When Ce2NOCl (space group P21/m) is calculated with PET-OMat-S (machine-learned potential), the energy relative to the P3m1 order with 100% unlike pairs is 2.314 meV/atom.